First-principles data

H4PdRb2(100) surface in P4_2/mnm, #136, 14.5 Å thick by AM05 (remark: doubtful: it includes the strain energy of another functional's geometry) => surface energy σ 0.18 J/m2
CCr3(001) surface in Pnma, #62, 8.9 Å thick by PBEsol => surface energy σ 3.29 J/m2
CaZn(110) surface in Pm-3m, #221, 10.2 Å thick by SevenNet-0 (machine-learned potential) => surface energy σ 0.49 J/m2
O4WZn2(001) surface in C2/c, #15, 10.8 Å thick by WC (remark: doubtful: it includes the strain energy of another functional's geometry) => surface energy σ 1.02 J/m2